Simulation summary

C-site O complexed with H in the vicinity of the interface between SiO2 and basal-plane 4H-SiC, distance from interface 1 4.2 Å, within 4H-SiC, (0001) Si-face in contact with SiO2 | HSE06 (remark: one site in one model) | net spin moment (charge state 0) 1 μB | largest Hirshfeld spin of one atom, on Si (charge state 0) 0.29 μB